## V-W compound VW (Fd-3m), (110)-oriented surface
r2SCAN meta-GGA results
work function: 4.87 eV

## Zr2NbSi2 (zirconium niobium silicide) (P4/mbm), (211)-oriented surface
r2SCAN meta-GGA results
work function: 3.91 eV

## TiSb (titanium antimonide) (P2_13), (110)-oriented surface
r2SCAN meta-GGA results
work function: 4.54 eV

## Hf3C2 (hafnium carbide) (Fddd), (001)-oriented surface
r2SCAN meta-GGA results
work function: 3.27 eV

## ScTiNiSi2 (scandium titanium nickel silicide) (C2/m), (112)-oriented surface, no spin
r2SCAN meta-GGA results
work function: 4.29 eV

## V-Mo-Tc compound V4Mo3Tc (Pmmm), (102)-oriented surface
r2SCAN meta-GGA results
work function: 4.20 eV

## Sr-Zn-In compound Sr2Zn3In5 (Ibam), (101)-oriented surface
r2SCAN meta-GGA results
work function: 3.77 eV

## Ca-Rh-Al compound CaRhAl (Pnma), (201)-oriented surface
r2SCAN meta-GGA results
work function: 3.36 eV

## Y2CrB6 (yttrium chromium boride) (Pbam), (100)-oriented surface
r2SCAN meta-GGA results
work function: 3.83 eV

## Sc5HfN5 (scandium hafnium nitride) (C2/m), (010)-oriented surface
r²SCAN+rVV10 results
work function: 2.39 eV

## Al3W4N8 (aluminum tungsten nitride) (P6_3/mmc), (10-12)-oriented surface
r2SCAN meta-GGA results
work function: 4.24 eV

## WRe2Fe2CoP3 (Pnma), (120)-oriented surface
r2SCAN meta-GGA results
work function: 4.68 eV